DFT results

Within r2SCAN, an In atom (bonded to 6 O; 3.86 Å from the defect) at an O vacancy holding two H (charge 0; as two H on metals; the missing O was bonded to 2 Ga and 1 Zn; nearest metals Ga at 1.7 Å, Ga at 1.9 Å, Zn at 2.0 Å, Zn at 3.8 Å and In at 3.9 Å) in amorphous InGaZnO4 (remark: such values missed their lab check, which had only other elements; a learned potential made the glass; the sign means little, as η is near 1) is found to have a quadrupole coupling C_Q of ¹¹⁵In of -217 MHz and a field-gradient asymmetry η of 0.93.